Computed values

[HSE06 ΔSCF on r2SCAN geometries] MgO (magnesium oxide), substitutional B impurity at the Mg site complexed with a substitutional F impurity at the O site, charge 0, atom: B with 2 O at 1.46 to 1.47 Å and 3 Mg at 2.30 to 2.35 Å, part of the defect (remark: such values missed their lab check, which had only other elements): B 1s binding energy minus that of boron substituting for magnesium in charge state +1 = -3.44 eV
[HSE06 ΔSCF on r2SCAN geometries] BN (boron nitride) in No. 216, substitutional Be impurity at the B site complexed with a vacant N site, charge 0, atom: B with 3 N at 1.53 Å, 1.6 Å from the defect (remark: such values missed their lab check, which had only other elements): B 1s binding energy shift with respect to the pristine bulk = -0.26 eV
[r2SCAN ΔSCF on r2SCAN+rVV10 geometries] bare amorphous Al2O3, B atom (in BCl2; bonded to 2 Cl, and to 2 O of the surface) of reacted BCl3 (split into BCl2 (on Al and O) and Cl (on Al)), coverage 0.90 per nm² (remark: not checked against measurements; one small patch, and a learned potential made the glass; other products may be lower): B 1s binding energy shift relative to B bonded to 3 Cl in gas-phase BCl₃ = -0.72 eV, B 1s CLS in the initial-state approximation, relative to B bonded to 3 Cl in an isolated BCl₃ molecule = 0.13 eV, core-hole screening part of the B 1s CLS relative to B coordinated to 3 Cl in an isolated BCl₃ molecule = -0.85 eV
[PBEsol ΔSCF on r2SCAN geometries] wurtzite beryllium oxide, substitutional B impurity at the Be site complexed with a substitutional B impurity at the Be site, charge 0, atom: B with 3 O at 1.51 to 1.69 Å and 1 B at 1.73 Å, part of the defect (remark: such values missed their lab check, which had only other elements): B 1s binding energy minus that of boron substituting for beryllium in charge state +1 = -2.71 eV
[r2SCAN ΔSCF] 4H-SiC in P63mc, B on Si's site next to S on C's site, 4H polytype, charge +1, on the Si site with 4 C at 1.88 to 1.89 Å and the C site with 4 Si at 1.88 to 1.90 Å, atom: B with 3 C at 1.69 Å and 1 S at 2.07 Å, part of the defect (remark: such values missed their lab check, which had only other elements): B 1s binding energy minus that of boron substituting for silicon in charge state -1 = 1.42 eV, initial-state contribution to the B 1s core-level shift relative to substitutional B on the Si site in charge state -1 = 1.25 eV, final-state component of the B 1s CLS (vs. B_Si with q = -1) = 0.17 eV